With PET-OMAD-S+D3(BJ) (machine-learned potential), we obtain for the double perovskite TiLa₂MgO₆(0 1 0) surface (8.4 Å film) a γ_surf of 1.36 J m-2.